Simulation summary

interstitial H near the interface of amorphous Al2O3 on amorphous InGaZn4O7, 3.9 Å into the amorphous InGaZn4O7 from interface 2, bonded to 1 O at charge +1, bonded to 1 In + 1 Zn at charge -1 | TASK (remark: one site in one model; one charge is only metastable; the glass itself may hold the carrier; includes a wider rearrangement of the stack; its depth differs with its charge; the same calculation in HSE06 missed its lab check) | ε(+1/-1) − E_VBM, a-InGaZn₄O₇ 2.40 eV
O-vacancy complex with 2 N in place of 2 neighboring O, near the interface between amorphous HfO₂ and the amorphous InGaZn₄O₇ beneath it, 0.6 Å into the amorphous InGaZn4O7 from interface 1 | r²SCAN (remark: one site in one model; one charge is only metastable; includes a wider rearrangement of the stack; the same calculation in HSE06 missed its lab check) | ε(0/-2) − E_VBM, a-InGaZn₄O₇ 2.80 eV